Calculated properties

With optB88-vdW//r²SCAN+rVV10, we obtain for the reaction Mo(MeCp)(CO)2(NO) → Mo(MeCp)(CO)(NO)* + CO* (Mo(MeCp)(CO)2(NO) = dicarbonyl(methylcyclopentadienyl)(nitrosyl)molybdenum) at a full inhibitor layer of acetic acid (bound by AcOH → C2H3O2* + ½ H2; 7.4 per nm²), less one molecule per cell, on clean W(110) surface (simulation cell cross-section 1.48 nm²) (remark: not checked against measurements; other bonds change too; the inhibitors move aside, over an unknown barrier; the top may be a constrained point on the way into the layer) an E_TS relative to the separated reactants of 2.21 eV and a change in transition-state energy due to the inhibitor (inhibited − uninhibited, most favorable site on each) of 7.78 eV.

Calculations on the reaction O-H* + Ru(acac)2(CO)2 → O-Ru(acac)(CO)2* + Hacac (Ru(acac)2(CO)2 = bis(acetylacetonato)dicarbonylruthenium) at a full inhibitor layer of acetic acid (bound by AcOH + OH* → C2H3O2* + H2O; 3.4 per nm²), less one molecule per cell, on amorphous SiO2 with 4.1 OH per nm² (1.45 nm² cell) with HSE06-D3(BJ)//r²SCAN+rVV10 (remark: not checked against measurements; one patch of a glass that a learned potential made; the slab has a lower form) yield an E_TS relative to the separated reactants of 0.30 eV, an activation energy from the adsorbed state of 1.37 eV, a change in transition-state energy due to the inhibitor (inhibited − uninhibited, most favorable site on each) of 0.70 eV, an energy change of reaction from isolated reactants to adsorbed products of -0.36 eV and an energy of the separated products relative to the separated reactants of 0.45 eV.

With optB88-vdW//r²SCAN+rVV10, we obtain for the reaction [C5H9O2]* + MoO2Cl2 → Cl* + [C5H9O2]MoO2Cl at a full inhibitor layer of pivalic acid (bound by tBuCOOH + NH2* → C5H9O2* + NH3; 3.4 per nm²) on a-Si3N4 surface bearing 4.3 NH2 groups and 4.3 NH groups per nm² (simulation cell cross-section 1.16 nm²) (remark: not checked against measurements; a higher saddle may lie on the way; an unconfirmed saddle; its edge-sharing tetrahedra may be unusually reactive; one patch of a glass that a learned potential made; the slab has a lower form) an E_TS relative to the separated reactants of 1.83 eV and an activation energy from the adsorbed state of 2.25 eV.

With rev-vdW-DF2//r²SCAN+rVV10, we obtain for the reaction SiH2I2 → SiH2I* + I* at a full inhibitor layer of butanethiol (bound by BuSH → C4H9S* + ½ H2; 5.6 per nm²), less one molecule per cell, on TiN(100) (clean surface) (simulation cell cross-section 1.78 nm²) (remark: not checked against measurements; the reference layer relaxed to a lower form; the top may be a constrained point on the way into the layer) an E_TS relative to the separated reactants of 0.03 eV.

Calculations on the reaction [C11H19O2]* + HfCp(NMe2)3 → NMe2* + [C11H19O2]Hf(C5H5)(NMe2)2* (HfCp(NMe2)3 = (cyclopentadienyl)tris(dimethylamido)hafnium) at a full inhibitor layer of 2,2,6,6-tetramethyl-3,5-heptanedione (enol) (bound by Hthd + OH* → C11H19O2* + H2O; 1.7 per nm²) on amorphous HfO2 with 6.7 OH per nm² (1.19 nm² cell) with rev-vdW-DF2//r²SCAN+rVV10 (remark: not checked against measurements; from a constrained structure, not a true saddle; one patch of a glass that a learned potential made) yield an E_TS relative to the separated reactants of 4.09 eV and an activation energy from the adsorbed state of 4.76 eV.

With r²SCAN+rVV10, we obtain for the reaction O-H* + MoO2Cl2 → O-MoO2Cl* + HCl at a full inhibitor layer of iodoethane (bound by EtI + H* → C2H5* + HI; 4.5 per nm²), less one molecule per cell, on amorphous Al2O3 surface bearing 7.2 OH groups per nm² (simulation cell cross-section 1.11 nm²) (remark: not checked against measurements; one patch of a glass that a learned potential made; the slab has a lower form) an E_TS relative to the separated reactants of -0.43 eV, an activation energy from the adsorbed state of 0.75 eV, an energy change of reaction from isolated reactants to adsorbed products of -0.80 eV and an energy of the separated products relative to the separated reactants of -0.46 eV.

Calculations on the reaction Hf(OtBu)4 → C16H35HfO4* + H* (by C-H scission; Hf(OtBu)4 = tetrakis(tert-butoxo)hafnium) at a full inhibitor layer of acetylacetone (enol) (bound by Hacac → C5H7O2* + ½ H2; 2.5 per nm²) on clean Ru(0001) surface (simulation cell cross-section 1.57 nm²) with rev-vdW-DF2//r²SCAN+rVV10 (remark: not checked against measurements; the inhibitors move aside, over an unknown barrier) yield an E_TS relative to the separated reactants of 1.15 eV, an activation energy from the adsorbed state of 2.14 eV, a change in transition-state energy due to the inhibitor (inhibited − uninhibited, most favorable site on each) of 2.69 eV and an energy change of reaction from isolated reactants to adsorbed products of 0.93 eV.

Calculations on the reaction [C4H7O]* + Hf(NMe2)4 → NMe2* + [C4H7O]Hf(NMe2)3* (Hf(NMe2)4 = tetrakis(dimethylamido)hafnium) at a full inhibitor layer of butanal (bound by butanal → C4H7O* + ½ H2; 5.9 per nm²) on clean Mo(110) surface (simulation cell cross-section 1.54 nm²) with r²SCAN+rVV10 (remark: not checked against measurements; from a constrained structure, not a true saddle) yield an E_TS relative to the separated reactants of 5.29 eV and an activation energy from the adsorbed state of 5.90 eV.